Calculated properties

ordered Sc<sub>0.25</sub>Ga<sub>0.25</sub>Al<sub>0.5</sub>N (P4mm, tetragonal) was studied in DFT (PBEsol) (remark: without LO-TO splitting), where its maximum zone-center phonon frequency (no LO-TO splitting) equals 742 cm-1.

ZrPd<sub>2</sub>Si<sub>2</sub> (I4/mmm, tetragonal) was studied in PET-OMAD-S (machine-learned potential) (remark: without LO-TO splitting), where its maximum zone-center phonon frequency (no LO-TO splitting) equals 548 cm-1.

Within DFT (LDA), BaGe<sub>2</sub> (P-3m1, trigonal) (remark: without LO-TO splitting) is found to have a maximum zone-center phonon frequency (no LO-TO splitting) of 217 cm-1.

Within MEAM (force field), cubic NbC (at 5 gigapascals) (remark: without LO-TO splitting) is found to have a maximum zone-center phonon frequency (no LO-TO splitting) of 533 cm-1. In experiments on NbC (Fm-3m) at ambient pressure, the zone-centre TO phonon is 17 THz (zone-centre optical mode, TO and LO not distinguished).

Within DFT (r2SCAN), B2 YZn (Pm-3m) (-1.5% uniaxial strain along [001]) (remark: without LO-TO splitting) is found to have a maximum zone-center phonon frequency (no LO-TO splitting) of 149 cm-1.

Li<sub>2</sub>RhGa (F-43m, cubic) was studied in DFT (PBEsol) (remark: without LO-TO splitting), where its maximum zone-center phonon frequency (no LO-TO splitting) equals 444 cm-1.

rock-salt TaC (Fm-3m) was studied in DFT (PBEsol) (remark: without LO-TO splitting), where its maximum zone-center phonon frequency (no LO-TO splitting) equals 561 cm-1.

half-Heusler TaFeSb (F-43m, cubic) was studied in DFT (LDA) (remark: without LO-TO splitting), where its maximum zone-center phonon frequency (no LO-TO splitting) equals 284 cm-1.